Simulation summary

At the r2SCAN+rVV10 level, Cu(111) with one in four surface atoms substituted by Pt (remark: the added element's arrangement is assumed) shows a surface d-band centre of Cu, referenced to the Fermi energy of -2.50 eV and a surface d-band centre of Pt, referenced to the Fermi energy of -2.68 eV.